Calculated properties

Within PBEsol on HSE06 geometries, the Y-Li pair (Y_Hf–Li_i) in monoclinic HfO2 (space group No. 14) (charge -1, spin 1/2, about C1 symmetry, nucleus: Li with 5 O at 1.84 to 2.12 Å and 2 Hf at 2.44 to 2.59 Å, part of the defect, 2.44 Å from the atom with the most spin) (remark: this charge is never the stable one) is found to have an a_iso(⁷Li) of -0.19 MHz, a dipolar HFCC A_dip of ⁷Li (A∥ = A_iso + 2A_dip) of 0.58 MHz, a C_Q(⁷Li) of -0.28 MHz and a Voronoi atomic spin population ρ of 0.009 electrons.
Within DFT-HSE06, the Al-Li pair (Al_Si–Li_i) in low quartz (SiO2) (charge +1, spin 1/2, about C1 symmetry, nucleus: Li with 4 O at 1.93 to 2.00 Å, 1 Al at 2.58 Å and 1 Si at 2.59 Å, part of the defect, 3.8 Å from the atom with the most spin) (remark: HSE06, which gave the structure, may spread the hole too far) is found to have an a_iso(⁷Li) of -0.46 MHz, a dipolar HFCC A_dip of ⁷Li (A∥ = A_iso + 2A_dip) of 0.52 MHz, a C_Q(⁷Li) of 0.09 MHz and a Voronoi atomic spin population ρ of 0.000 electrons.
The Ca-Li pair (Ca_Al–Li_Al) in 2H-AlN (charge 0, spin 1/2, about C1 symmetry, nucleus: Li with 4 N at 1.87 to 2.04 Å, part of the defect, 2.04 Å from the atom with the most spin) was studied in r²SCAN on HSE06 geometries, where its a_iso(⁷Li) equals -6.21 MHz, its dipolar HFCC A_dip of ⁷Li (A∥ = A_iso + 2A_dip) equals -2.36 MHz and its Voronoi atomic spin population ρ equals 0.044 electrons.
The Hf-Li pair (Hf_Ga–Li_Ga) in beta-Ga2O3 (space group No. 12) (charge +1, spin 1, on the Ga site with 4 O at a mean 1.84 Å and the Ga site with 6 O at a mean 2.00 Å, about C1 symmetry, nucleus: Li with 4 O at 1.82 to 1.94 Å, part of the defect, 1.94 Å from the atom with the most spin) was studied in DD-PBE0 on HSE06 geometries, where its a_iso(⁷Li) equals -3.17 MHz, its dipolar HFCC A_dip of ⁷Li (A∥ = A_iso + 2A_dip) equals -1.62 MHz, its C_Q(⁷Li) equals 0.17 MHz and its Voronoi atomic spin population ρ equals -0.004 electrons.
Within DD-PBE0 on HSE06 geometries, Li on Mg's site next to N on O's site in MgO (space group Fm-3m) (charge +1, spin 1/2, about C1 symmetry, nucleus: Li with 1 N at 1.90 Å and 5 O at 1.92 to 2.30 Å, part of the defect, 1.9 Å from the atom with the most spin) (remark: this charge is never the stable one) is found to have an a_iso(⁷Li) of -2.50 MHz, a dipolar HFCC A_dip of ⁷Li (A∥ = A_iso + 2A_dip) of 2.68 MHz, a C_Q(⁷Li) of 0.18 MHz and a Voronoi atomic spin population ρ of -0.003 electrons.
The Au-Li pair (Au_Si–Li_i) in diamond cubic Si (space group No. 227) (charge -1, spin 1/2, about C1 symmetry, nucleus: Li with 1 Au at 2.44 Å and 9 Si at 2.47 to 2.78 Å, part of the defect, 2.71 Å from the atom with the most spin) was studied in PBEsol on HSE06 geometries, where its a_iso(⁷Li) equals -0.48 MHz, its dipolar HFCC A_dip of ⁷Li (A∥ = A_iso + 2A_dip) equals 0.39 MHz, its C_Q(⁷Li) equals 0.13 MHz and its Voronoi atomic spin population ρ equals 0.016 electrons.
The Li-Li pair (Li_Zn–Li_Zn) in zincite (ZnO) (charge -1, spin 1/2, about C1 symmetry, nucleus: Li with 4 O at 1.92 to 2.04 Å, part of the defect, 2.04 Å from the atom with the most spin) was studied in DFT-HSE06, where its a_iso(⁷Li) equals -2.60 MHz, its dipolar HFCC A_dip of ⁷Li (A∥ = A_iso + 2A_dip) equals 2.84 MHz, its C_Q(⁷Li) equals -0.17 MHz and its Voronoi atomic spin population ρ equals -0.001 electrons.